DFT (r2SCAN) predicts that an O atom (neighbours Ga at 1.84 Å (which has 4 O), Zn at 1.84 Å (3 O), Zn at 1.90 Å (4 O); 3.41 Å from the defect) at an O vacancy holding one H (charge +1; as H on metal; the missing O was bonded to 4 Zn; nearest metals Zn at 1.7 Å, Zn at 2.1 Å, Zn at 2.8 Å, Zn at 3.2 Å and Zn at 3.6 Å) in a-GaZnO (Ga:Zn = 1:5) (remark: such values missed their lab check; a learned potential made the glass; includes a lasting rearrangement of the glass) has a ¹⁷O quadrupole coupling C_Q (eQV_zz/h) of 6.14 MHz and a quadrupolar asymmetry parameter ηQ of 0.16.

LAK on r2SCAN geometries predicts that an O atom (bonded to 4 In; 3.67 Å from the defect) at an O vacancy (charge 0; the missing O was bonded to 3 In; nearest metals In at 1.7 Å, In at 2.0 Å, In at 2.6 Å, In at 3.8 Å and In at 3.8 Å) in amorphous In2O3 (remark: such values missed their lab check; a learned potential made the glass; it may ionize in a larger cell) has a ¹⁷O quadrupole coupling C_Q (eQV_zz/h) of -2.64 MHz.

HSE06 on r2SCAN geometries predicts that an O atom (bonded to 2 In and 1 Ga; 3.18 Å from the defect) at interstitial H (charge -1; as H on metal; nearest metals Ga at 1.8 Å, In at 2.0 Å, In at 2.7 Å, In at 3.0 Å and Ga at 3.0 Å) in amorphous multicomponent oxide with In, Ga and Zn cations in a mole ratio of 2:2:1 (remark: such values missed their lab check; a learned potential made the glass; usually not the lowest form at this charge) has a ¹⁷O quadrupole coupling C_Q (eQV_zz/h) of 5.32 MHz.

DFT (r2SCAN) predicts that an O atom (bonded to 3 Ga; 2.91 Å from the defect) at an O vacancy (charge +2; the missing O was bonded to 1 In and 2 Ga; nearest metals Ga at 2.4 Å, In at 2.5 Å, Ga at 2.9 Å, Ga at 2.9 Å and Ga at 3.3 Å) in amorphous multicomponent oxide with In, Ga and Zn cations in a mole ratio of 1:4:1 (remark: such values missed their lab check; a learned potential made the glass) has a ¹⁷O quadrupole coupling C_Q (eQV_zz/h) of 4.89 MHz and a quadrupolar asymmetry parameter ηQ of 0.89.

DFT (r2SCAN) gives an O atom (bonded to 2 In, 1 Ga and 1 Zn; 3.76 Å from the defect) at an O vacancy holding one H (charge +1; as H on metal; the missing O was bonded to 3 In and 1 Ga; nearest metals In at 2.0 Å, In at 2.2 Å, In at 2.3 Å, Ga at 2.8 Å and Zn at 3.2 Å) in amorphous In-Ga-Zn oxide (In:Ga:Zn = 3:1:2) (remark: such values missed their lab check; a learned potential made the glass) a ¹⁷O quadrupole coupling C_Q (eQV_zz/h) of -0.95 MHz and a quadrupolar asymmetry parameter ηQ of 0.86.

LAK on r2SCAN geometries gives an O atom (bonded to 1 In and 2 Ga at 1.87 to 2.13 Å) in amorphous InGaZnO4 cooled from the melt at 270 K/ps (defect-free, quenched sample 1) (remark: such values missed their lab check; a learned potential made the glass) a ¹⁷O quadrupole coupling C_Q (eQV_zz/h) of 5.54 MHz.

LAK on r2SCAN geometries gives an O atom (bonded to 2 In and 2 Zn; 3.46 Å from the defect) at interstitial H (charge -1; as a hydroxyl; nearest metals Zn at 2.2 Å, In at 2.6 Å, Zn at 2.9 Å, In at 3.1 Å and In at 3.1 Å) in a-InZnO (In:Zn = 2:1) (remark: such values missed their lab check; a learned potential made the glass; the structure isn't a minimum in HSE06; it may ionize in a larger cell; metals trap two of the electrons, and in HSE06 such forms are almost never as stable as charge +1; includes a lasting rearrangement of the glass) a ¹⁷O quadrupole coupling C_Q (eQV_zz/h) of -2.54 MHz.

DFT (r2SCAN) predicts that an O atom (bonded to 4 Zn; 2.81 Å from the defect) at an O vacancy (charge 0; the missing O was bonded to 1 In and 3 Zn; nearest metals Zn at 1.7 Å, In at 1.9 Å, Zn at 1.9 Å, Zn at 2.2 Å and Zn at 3.0 Å) in a-InZnO (In:Zn = 1:3) (remark: such values missed their lab check; a learned potential made the glass; it may ionize in a larger cell) has a ¹⁷O quadrupole coupling C_Q (eQV_zz/h) of 2.36 MHz and a quadrupolar asymmetry parameter ηQ of 0.62.